MgRuGe (magnesium ruthenium germanide) [P4/nmm] | r²SCAN | formation enthalpy -0.37 eV/atom
CsTl3Se2 (cesium thallium selenide) [C2/m] | r2SCAN+rVV10 | formation enthalpy -0.67 eV/atom
Y4NiSn8 [Pmm2] | r²SCAN | formation enthalpy -0.62 eV/atom
Nd7MnBr12 (neodymium manganese bromide) [R-3] | r2SCAN+rVV10 | formation enthalpy -1.75 eV/atom
BiAlO3 (bismuth aluminum oxide) [I4/mcm] | r²SCAN | formation enthalpy -2.22 eV/atom
D023 Cu3Zn [I4/mmm] | r²SCAN | formation enthalpy -0.08 eV/atom; vs expt.: Cu3Zn (phase not stated): formation enthalpy = -30.1 kJ/mol, or -0.0781 eV/atom (298 K)
Sr3CaBi2O9 [P-1] | r²SCAN | formation enthalpy -2.24 eV/atom
lithium metagermanate [C2/m] | r²SCAN | formation enthalpy -2.13 eV/atom